Simulation summary

| Compound | Case | Functional | Remark | Result |
|---|---|---|---|---|
| H2O2/Ni(111) adsorption system | - | rev-vdW-DF2 | this method missed its lab check | adsorption energy E_ads (negative = bound) -0.56 eV; E_form using H2O gas and H2 gas as references 2.88 eV |
| CF4 on clean α-Al2O3(0001) | coverage 0.73 per nm², intact | RPBE-D3//r²SCAN+rVV10 | not checked against measurements | adsorption energy (negative if bound) -0.21 eV |
| SiH3(NEt2) adsorbed on bare Mo(110) | coverage 0.89 per nm², intact | rev-vdW-DF2 | the same calculation in r2SCAN+rVV10 missed its lab check; at best metastable, as a reacted form is lower in r2SCAN+rVV10 | adsorption energy (negative if bound) -3.06 eV |
| MeNH2 adsorbed on bare Si(100), with buckled dimers (p(2×2)) | coverage 0.85 per nm², intact | rev-vdW-DF2//r²SCAN+rVV10 | the same calculation in r2SCAN+rVV10 missed its lab check | adsorption energy (negative if bound) -1.73 eV |
| O2/W(110), clean surface | coverage 0.88 per nm², intact | r²SCAN+rVV10 | this method missed its lab check; at best metastable, as a reacted form is lower in r2SCAN+rVV10 | adsorption energy (negative if bound) -1.39 eV |
| clean monoclinic HfO2(-111) substrate after MoO2Cl2 adsorption | coverage 0.76 per nm², intact | RPBE-D3//r²SCAN+rVV10 | not checked against measurements | adsorption energy (negative if bound) -2.04 eV |
| pyridine adsorbed on hydroxylated hexagonal La2O3(0001), with 10.0 OH per nm² | coverage 0.83 per nm², intact | HSE06-D3//r²SCAN+rVV10 | not checked against measurements; one of several forms of this termination; the surface is metastable, as it has a lower form | adsorption energy (negative if bound) -0.84 eV |
| SiHCl3 adsorbed on Rh(211) | - | RPBE//rev-vdW-DF2 | the same calculation in rev-vdW-DF2 missed its lab check; some starts fell apart, so it may be short-lived | adsorption energy E_ads (negative = bound) 0.13 eV; formation energy w.r.t. HCl(g) + SiH4(g) + H2(g) -2.01 eV |
| CF2 adsorption complex on Si0.5Ge0.5(100)-(2x1) at an chlorine coverage of one atom per dimer atom | coverage 0.82 per nm², intact | rev-vdW-DF2//r²SCAN+rVV10 | not checked against measurements; one random arrangement of the alloy; at best metastable, as a reacted form is lower in r2SCAN+rVV10 | adsorption energy (negative if bound) -0.11 eV |
| Cl adatom on H-terminated Ge(111) (one H per top-layer Ge atom) | coverage 0.80 per nm² | rev-vdW-DF2//r²SCAN+rVV10 | not checked against measurements; at best metastable, as a reacted form is lower in r2SCAN+rVV10; a bond of the surface opens | adsorption energy (negative if bound) -1.53 eV; adsorption energy referenced to half a gas-phase Cl2 molecule -0.12 eV |
| HNEtMe adsorbed on bare RuAl(110) | coverage 1.00 per nm², intact | vdW-DF2 | the same calculation in r2SCAN+rVV10 missed its lab check | adsorption energy (negative if bound) -0.93 eV |
| Ru(EtCp)2 adsorbed on fluorinated β-Ga2O3(010), with 2.9 terminal F and 8.7 bridging F per nm² | coverage 0.73 per nm², intact | RPBE-D3//r²SCAN+rVV10 | not checked against measurements; the surface is metastable, as it has a lower form; a bond of the surface opens | adsorption energy (negative if bound) -1.55 eV |
| Al(Me-amd)Cl2 adsorbed on Al-terminated θ-CuAl2(001) | Me-amd: N,N'-dimethylacetamidinate | rev-vdW-DF2 | this method missed its lab check | adsorption energy E_ads (negative = bound) -1.90 eV; formation energy with Al(s), CH4(g), NH3(g), HCl(g) and H2(g) as reference species -0.96 eV |
| MoCl5/Ru(0001), clean surface | coverage 0.99 per nm², intact | vdW-DF2 | the same calculation in r2SCAN+rVV10 missed its lab check | adsorption energy (negative if bound) -3.75 eV |
| SiH3(NMe2) adsorbed on amorphous Si2N2O with 1.7 NH2, 3.4 OH and 3.4 NH per nm² | coverage 0.85 per nm², intact | rev-vdW-DF2//r²SCAN+rVV10 | not checked against measurements; one small patch, and a learned potential made the glass; the surface is metastable, as it has a lower form | adsorption energy (negative if bound) -0.55 eV |
| NH3 adsorbed on α-cristobalite SiO2(101) with 4.9 Si-H per nm² | coverage 0.61 per nm², intact | RPA+rSE@PBEsol//r²SCAN+rVV10 | not checked against measurements | adsorption energy (negative if bound) -0.23 eV |
| C2H2* on Si-terminated t-MoSi2(112) | - | optB88-vdW//rev-vdW-DF2 | the same calculation in rev-vdW-DF2 missed its lab check | adsorption energy E_ads (negative = bound) -2.24 eV; E_form using CH4 gas and H2 gas as references 2.19 eV |
| ZnI2/Cu(111) adsorption system | - | rev-vdW-DF2 | this method missed its lab check; an adsorbate has partly split; close to its periodic image, so may depend on the cell's size; some starts fell apart, so it may be short-lived | adsorption energy E_ads (negative = bound) -1.90 eV; formation energy (reference species: Zn(s), HI(g), H2(g)) -3.18 eV |
| 1,3-dimethylimidazol-2-ylidene adsorbed on hydroxylated anatase TiO2(001), with 4.7 terminal OH per nm² | coverage 0.78 per nm², intact | r²SCAN+rVV10 | not checked against measurements; the real surface's reconstruction is left out; at best metastable, as a reacted form is lower in r2SCAN+rVV10 | adsorption energy (negative if bound) -1.53 eV |
| hexafluoroacetylacetone (enol) adsorbed on AlN(0001), with NH2 on three in four of the top Al atoms and NH3 on the rest | coverage 1.00 per nm², intact | rev-vdW-DF2//r²SCAN+rVV10 | not checked against measurements; the slab has an unscreened polarization field; at best metastable, as a reacted form is lower in r2SCAN+rVV10 | adsorption energy (negative if bound) -0.57 eV |
| GaMe3 adsorbed on GaN(0001), with NH2 on three in four of the top Ga atoms and NH3 on the rest | coverage 0.95 per nm², intact | HSE06-D3//r²SCAN+rVV10 | not checked against measurements; the slab has an unscreened polarization field | adsorption energy (negative if bound) -0.81 eV |
| AlMe3 adsorbed on amorphous Si3N4 with 4.3 F and 4.3 NH per nm² | coverage 0.86 per nm², intact | RPBE-D3//r²SCAN+rVV10 | not checked against measurements; one small patch, and a learned potential made the glass; counts from the monomer, though the vapour can be largely dimers; the surface is metastable, as it has a lower form | adsorption energy (negative if bound) -0.93 eV |
| MeOH adsorbed on bare θ-TaN(0001), ending in Ta | coverage 1.12 per nm², intact | vdW-DF2 | the same calculation in r2SCAN+rVV10 missed its lab check; the surface is metastable, as it has a lower form; at best metastable, as a reacted form is lower in r2SCAN+rVV10 | adsorption energy (negative if bound) -0.80 eV |
| atomic O adsorbed on hydroxylated rutile SnO2(110), with 4.7 terminal OH and 4.7 bridging OH per nm² | coverage 0.78 per nm² | HSE06-D3//r²SCAN+rVV10 | not checked against measurements; depends on the slab's thickness; at best metastable, as a reacted form is lower in r2SCAN+rVV10; a bond of the surface opens | adsorption energy (negative if bound) -1.24 eV; adsorption energy referenced to half a gas-phase O2 molecule 1.47 eV |
| AlCl3 on F-terminated TiN(111), with a full F layer occupying the next N layer's sites | coverage 1.08 per nm², intact | r²SCAN+rVV10 | not checked against measurements; an idealized termination; counts from the monomer, though the vapour can be largely dimers; at best metastable, as a reacted form is lower in r2SCAN+rVV10 | adsorption energy (negative if bound) -0.79 eV |
| Hf(NMe2)4 adsorbed on fluorinated monoclinic ZrO2(-111), with 18.0 F per nm² | coverage 0.75 per nm², intact | rev-vdW-DF2//r²SCAN+rVV10 | not checked against measurements; the surface is metastable, as it has a lower form; a bond of the surface opens | adsorption energy (negative if bound) -2.00 eV |
| adsorbed Al(C2H5)I2 on Al/Sc-terminated Al3Sc(111) | - | optB88-vdW//rev-vdW-DF2 | the same calculation in rev-vdW-DF2 missed its lab check; some starts fell apart, so it may be short-lived | adsorption energy E_ads (negative = bound) -2.39 eV; formation energy (reference phases: Al(s), CH4(g), HI(g), H2(g)) -3.15 eV |
| H2 adsorbed on Ir(111) already carrying 5.8 I adatoms per square nanometre | 1.03 nm² cell | r²SCAN+rVV10//rev-vdW-DF2 | the same calculation in rev-vdW-DF2 missed its lab check on clean surfaces; an adsorbed state may be short-lived; only a state on top of the layer, and a chemisorbed one may have been missed | adsorption energy E_ads (negative = bound) -0.11 eV |
| atomic Cl adsorbed on InP(100)-(2×2), ending in P dimers with one H each | coverage 0.72 per nm² | rev-vdW-DF2//r²SCAN+rVV10 | not checked against measurements; a self-trapped state could be lower; the gap nearly closes, so it's sensitive to the cell and method | adsorption energy (negative if bound) -2.49 eV; adsorption energy referenced to half a gas-phase Cl2 molecule -1.08 eV |
| Hf(NMe2)4 adsorbed on bare wurtzite ZnO(10-10) | coverage 0.54 per nm², intact | HSE06-D3//r²SCAN+rVV10 | not checked against measurements | adsorption energy (negative if bound) -3.86 eV |
| SiCl2I2/TiSi(210) adsorption system (Si-terminated surface, crystal axes chosen so that b < c < a) | - | rev-vdW-DF2 | this method missed its lab check; an adsorbate has partly split; some starts fell apart, so it may be short-lived | adsorption energy E_ads (negative = bound) -2.09 eV; formation energy ΔEf with respect to gaseous HCl, SiH4, HI and H2 -4.96 eV |
| CF3COOH adsorbed on Co(0001) precovered with 1 ML H in fcc hollows | coverage 1.19 per nm², intact | r²SCAN+rVV10 | not checked against measurements; at best metastable, as a reacted form is lower in r2SCAN+rVV10 | adsorption energy (negative if bound) -0.39 eV |